Computed values

GGA-PBE run on GeO6SiW (space group P2, #3), under biaxial strain of +1.6% in the (010) plane, other dimensions fixed finished: calculated bandgap = 2.9 eV
GGA-PBEsol run on CInScTi (space group P-6m2, #187), sheared by +5.4% between the [0001] and [11-20] axes finished: calculated bandgap = 0.0 eV
PBE+D3(BJ) run on CuO4SnSr (space group I4mm, #107), lattice fixed to that of CaCuSnO4 finished: calculated bandgap = 0.0 eV
HSE03 run on HfSeTe (space group P63mc) finished: calculated bandgap = 0.5 eV
LDA run on Cl2CsI (space group R-3m, #166) finished: calculated bandgap = 2.0 eV
LDA run on SiTi (space group Cmmm, #65), [001] axis strained uniaxially by +2% finished: calculated bandgap = 0.0 eV; vs experimental value: unstrained SiTi (Pnma): band gap 0 eV (metallic, no gap)
TPSS run on PbSc2Zn (space group P4/mmm, #123), +4.5% strain along [100], no Poisson relaxation finished: calculated bandgap = 0.0 eV
r²SCAN run on Co5Fe7Ni2 (space group P2/m, #10) finished: calculated bandgap = 0.0 eV
PBE0 run on ordered Ba0.5Ca0.5TiO3 (space group Fm-3m, #225) finished: calculated bandgap = 4.1 eV
GW (G₀W₀@LDA) run on cubic O3SrZr (space group Pm-3m, #221) finished: calculated bandgap = 5.2 eV
GGA-PBEsol run on ordered Hf0.5Zr0.5NbN2 (space group Pmm2, #25), (001) in-plane biaxial strain of +2% finished: calculated bandgap = 0.0 eV
GGA-PBE run on CdGaInO4 (space group Imma, #74), under biaxial strain of -2.25% in the (100) plane, other dimensions fixed finished: calculated bandgap = 1.2 eV